| compound | space group | system | theory | density of states within about 0.2 eV of the Fermi level [states/eV per atom] |
|---|---|---|---|---|
| CuAl7 intermetallic | C2/m, #12 | external pressure of 3 GPa | PBE | 0.366 |